PbTh2C in R-3m was studied in Eliashberg theory (on r2SCAN's linear response, with PBEsol's spin-orbit correction), where its Sommerfeld coefficient γ (r2SCAN, SOC-corrected where applicable) equals 9.53 mJ/(mol K²), its anisotropic Eliashberg T_c (r2SCAN, with any spin-orbit correction) equals 3.5 K, its total EPC strength equals 0.79, its r2SCAN-based isotropic Migdal–Eliashberg critical temperature corrected for spin-orbit interaction where applicable equals 3.0 K, its defect-free London length λ_L calculated with r2SCAN, including the spin-orbit correction if any equals 64 nm and its clean-limit coherence length (r2SCAN, with any SOC correction) equals 133 nm.
BiYCaSrO6 in P-1 was studied in r²SCAN, where its computed band gap equals 2.75 eV.
Within r²SCAN, B2 NiGa in Pm-3m is found to have a shear modulus G of 51 GPa and a Young's modulus E of 140 GPa.
ordered Mg0.125Zn0.875Se in C2 was studied in G0W0@r2SCAN, before the exciton, where its computed fundamental gap from G0W0 without electron–hole interaction equals 2.90 eV.
Within r²SCAN, Mg2Rh5SiB2 in P4/mbm is found to have a formation energy from the elements of -0.75 eV/atom.
BaLaCuTe3 in Pnma was studied in r2SCAN+rVV10, where its bulk modulus equals 37 GPa.
Within r²SCAN, Ga3FeCs4S8 in P1 is found to have a maximum local magnetic moment of 3.62 μ_B, a spontaneous magnetization of 0.00 T and an E(lowest non-FM order) − E(FM) of -26 meV per magnetic atom.
Cu2Ga2TeSe3 in C2 was studied in DD-r2SCANH with spin-orbit coupling, where its computed band gap equals 1.10 eV.
Within Boltzmann equation in the hybrid HSE06, rocksalt MnO (temperature: 300) (remark: without scattering by spins) is found to have an average κ_L at room temperature (HSE06, BTE) of 12.82 W/m·K, a smallest eigenvalue of κ_lat (HSE06, phonon BTE, T = 300 K) of 12.82 W/m·K and a highest-to-lowest directional ratio of lattice thermal conductivity κ_l at room temperature obtained by solving the BTE with HSE06 of 1.00. In the lab, MnO (Fm-3m) shows a thermal conductivity of 11 W/(m K) (298 K).
Within r2SCAN, harmonic, Ti3B4 in Immm is found to have a maximum phonon frequency (r2SCAN) of 840 cm^-1, a lowest cell-doubling phonon frequency (r2SCAN, negative if imaginary) of 149 cm^-1, a first phonon band gap edge ratio from r2SCAN (upper/lower, 1 when there is no gap) of 1.27 and a volumetric heat capacity at 298 K in the harmonic approximation (r2SCAN) of 2.78 MJ/(m³·K).
the Heusler Zn2AuAg (100) surface was studied in r²SCAN, where its work function equals 4.26 eV.
wurtzite-stannite CdCu2SiSe4 was studied in an optimally tuned hybrid (PBE-based, with a spin-orbit correction), where its min. direct gap minus E_g (optimally tuned hybrid DFT) equals 0.00 eV.